DFT results

According to HSE06 on r²SCAN geometries, BaF2 (barium fluoride) (#225) (C1 (fluorite) structure, fully relaxed tensile deformation in the [100] direction) (remark: past the first instability in r2SCAN; on a coarse k-mesh that may miss the band edges) has a band gap (at r2SCAN's highest stress) of 4.07 eV.

According to DFT-r2SCAN, an ordered alloy with Y on 1 of 4 Al sites in AlN (P63mc) (wurtzite structure, neutral Al3YN4 cell of symmetry P3m1, Y fills whole (0001) planes, in tension along [0001], other stresses relaxed) (remark: the cell distorts with no load, and only one orientation of that was followed; a plane has slipped, so the cell is no longer wurtzite; on a coarse k-mesh that may miss the band edges) has a band gap (from the highest filled to the lowest empty level, so zero if the guest adds carriers, at r2SCAN's highest stress) of 2.85 eV.

At the DFT-r2SCAN level, brittle cleavage parallel to the (100) crystallographic plane of CdTe (cadmium telluride) (#216) (cleaved between atomic layers 1.64 Å apart, one surface Te-terminated and the other Cd-terminated) (remark: on a k-mesh that may miss the band edges) shows a calculated band gap (at a rigid opening of 1.05 Å) of 0.00 eV, a calculated band gap (at a rigid opening of 1.4 Å) of 0.00 eV, a calculated band gap (at a rigid opening of 1.9 Å) of 0.00 eV, a calculated band gap (at a rigid opening of 2.6 Å) of 0.00 eV and a calculated band gap (at a rigid opening of 3.6 Å) of 0.00 eV.

At the DFT-r2SCAN level, ZnO (zinc(II) oxide) (#186) (wurtzite, [0001] tension under constant 2 GPa hydrostatic tensile stress, other stress components relaxed, stress and strain relative to the hydrostatic state) (remark: on a coarse k-mesh that may miss the band edges) shows a band gap (at r2SCAN's highest stress) of 0.59 eV.